formula  system  functional  remark  result
SiO2 on the Si3N4 substrate  N dangling bond (backed by two Si) (charge -1; 4.4 Å into the amorphous Si3N4 from the interface; nearest its centre are N at 0.0 Å, Si at 1.6 Å and Si at 1.6 Å) in a stack  PBEsol on HSE06 geometries  atoms' shifts narrowly missed their lab check; one small model of the interface  defect-induced initial-state Si 2p CLS of a single atom at 3.4 Å from the centre of the defect -0.61 eV
SiO2 on the polar faces of 4H-SiC  O vacancy with added F (charge +1; 0.9 Å into the amorphous SiO2 from the interface at the Si face (0001) of 4H-SiC; nearest its centre are F at 0.0 Å, Si at 1.7 Å and Si at 1.8 Å) in a stack  PBEsol on HSE06 geometries  atoms' shifts narrowly missed their lab check; one small model of the interface  defect-induced initial-state Si 2p CLS of a single atom at 1.7 Å from the centre of the defect 1.64 eV; defect-induced initial-state Si 2p CLS of a single atom at 1.8 Å from the centre of the defect 1.35 eV; defect-induced initial-state O 1s CLS of a single atom at 2.5 Å from the centre of the defect 1.12 eV; defect-induced initial-state O 1s CLS of a single atom at 2.6 Å from the centre of the defect 1.09 eV; defect-induced initial-state O 1s CLS of a single atom at 2.7 Å from the centre of the defect 1.07 eV; defect-induced initial-state C 1s CLS of a single atom at 2.8 Å from the centre of the defect 0.75 eV